Sr2Au3Sn5 (space group Cmc21) by r2SCAN+rVV10 -> elongation ratio of the Wulff shape 1.19, degree of flatness of the equilibrium particle shape 1.082, area fraction of the dominant facet family in the Wulff shape 26 %, average surface energy γ_avg of the Wulff particle 0.65 J/m2, formation energy ΔE_f for a 5 nm crystallite -0.360 eV per atom
Ba4Hf3O10 (space group I4/mmm, #139) by r2SCAN meta-GGA -> elongation ratio of the Wulff shape 1, degree of flatness of the equilibrium particle shape 1.88, area fraction of the dominant facet family in the Wulff shape 50 %, average surface energy γ_avg of the Wulff particle 0.89 J/m2, formation energy ΔE_f for a 5 nm crystallite -3.434 eV per atom, particle sphericity from the Wulff construction 0.82
W2Si (space group Fddd, #70) by r2SCAN meta-GGA -> elongation ratio of the Wulff shape 1.05, degree of flatness of the equilibrium particle shape 1.02, area fraction of the dominant facet family in the Wulff shape 26 %, average surface energy γ_avg of the Wulff particle 2.749 J/m2, formation energy ΔE_f for a 5 nm crystallite 0.149 eV per atom, particle sphericity from the Wulff construction 0.96
La4Si3 (space group I-43d, #220) by r2SCAN+rVV10 -> elongation ratio of the Wulff shape 1, degree of flatness of the equilibrium particle shape 1, average surface energy γ_avg of the Wulff particle 1.15 J/m2, formation energy ΔE_f for a 5 nm crystallite -0.512 eV per atom, particle sphericity from the Wulff construction 0.98, relative area of the {100} form in the equilibrium morphology 20.9 %
Zr2BS (space group P6_3/mmc, #194) by r2SCAN+rVV10 -> elongation ratio of the Wulff shape 1, degree of flatness of the equilibrium particle shape 1.02, area fraction of the dominant facet family in the Wulff shape 42 %, average surface energy γ_avg of the Wulff particle 2.024 J/m2, formation energy ΔE_f for a 5 nm crystallite -1.140 eV per atom, particle sphericity from the Wulff construction 0.94
Cu2ZnSnTeSe3 (space group Cm, #8) by r2SCAN+rVV10 -> elongation ratio of the Wulff shape 1.02, degree of flatness of the equilibrium particle shape 1.14, area fraction of the dominant facet family in the Wulff shape 18 %, average surface energy γ_avg of the Wulff particle 0.53 J/m2, formation energy ΔE_f for a 5 nm crystallite -0.293 eV per atom, particle sphericity from the Wulff construction 0.948
Sc3AlO (space group Pm-3m, #221) by r2SCAN+rVV10 -> elongation ratio of the Wulff shape 1, degree of flatness of the equilibrium particle shape 1, area fraction of the dominant facet family in the Wulff shape 47 %, average surface energy γ_avg of the Wulff particle 1.574 J/m2, formation energy ΔE_f for a 5 nm crystallite -1.388 eV per atom, particle sphericity from the Wulff construction 0.94
La3In5 (space group Cmcm, #63) by r2SCAN+rVV10 -> elongation ratio of the Wulff shape 1.04, degree of flatness of the equilibrium particle shape 1.032, area fraction of the dominant facet family in the Wulff shape 36 %, average surface energy γ_avg of the Wulff particle 1.05 J/m2, formation energy ΔE_f for a 5 nm crystallite -0.453 eV per atom, particle sphericity from the Wulff construction 0.97
Ba2Ge (space group Pnma) by r2SCAN+rVV10 -> elongation ratio of the Wulff shape 1.08, degree of flatness of the equilibrium particle shape 1.03, area fraction of the dominant facet family in the Wulff shape 21 %, average surface energy γ_avg of the Wulff particle 0.62 J/m2, formation energy ΔE_f for a 5 nm crystallite -0.475 eV per atom, particle sphericity from the Wulff construction 0.95
Cu2SiSe2S (space group Imm2) by r2SCAN+rVV10 -> elongation ratio of the Wulff shape 1.33, degree of flatness of the equilibrium particle shape 1.288, area fraction of the dominant facet family in the Wulff shape 32 %, average surface energy γ_avg of the Wulff particle 0.41 J/m2, formation energy ΔE_f for a 5 nm crystallite -0.309 eV per atom, particle sphericity from the Wulff construction 0.86
Mg4HgSe5 (space group I-4m2) by r2SCAN+rVV10 -> elongation ratio of the Wulff shape 1, degree of flatness of the equilibrium particle shape 1.9, area fraction of the dominant facet family in the Wulff shape 41 %, average surface energy γ_avg of the Wulff particle 0.45 J/m2, formation energy ΔE_f for a 5 nm crystallite -1.093 eV per atom, particle sphericity from the Wulff construction 0.83
TbMgSb (space group I4/mmm, #139) by r2SCAN+rVV10 -> elongation ratio of the Wulff shape 1.09, degree of flatness of the equilibrium particle shape 1, area fraction of the dominant facet family in the Wulff shape 47 %, average surface energy γ_avg of the Wulff particle 0.99 J/m2, formation energy ΔE_f for a 5 nm crystallite -0.693 eV per atom, particle sphericity from the Wulff construction 0.94
Fe2Co2Ge (space group R-3m) by r2SCAN meta-GGA -> elongation ratio of the Wulff shape 1, degree of flatness of the equilibrium particle shape 1, average surface energy γ_avg of the Wulff particle 2.05 J/m2, formation energy ΔE_f for a 5 nm crystallite 0.060 eV per atom, particle sphericity from the Wulff construction 0.95
BaNi2Si (space group Pmmn, #59) by r2SCAN meta-GGA -> elongation ratio of the Wulff shape 1.02, degree of flatness of the equilibrium particle shape 1.89, area fraction of the dominant facet family in the Wulff shape 42 %, average surface energy γ_avg of the Wulff particle 0.86 J/m2, formation energy ΔE_f for a 5 nm crystallite -0.318 eV per atom, particle sphericity from the Wulff construction 0.86
C6N16 (space group P63/m) by r2SCAN meta-GGA -> elongation ratio of the Wulff shape 1, degree of flatness of the equilibrium particle shape 1.69
Sc3As2S (space group P-3m1, #164) by r2SCAN meta-GGA -> elongation ratio of the Wulff shape 1, degree of flatness of the equilibrium particle shape 1, area fraction of the dominant facet family in the Wulff shape 99 %, average surface energy γ_avg of the Wulff particle 0.692 J/m2, formation energy ΔE_f for a 5 nm crystallite -1.659 eV per atom, particle sphericity from the Wulff construction 0.81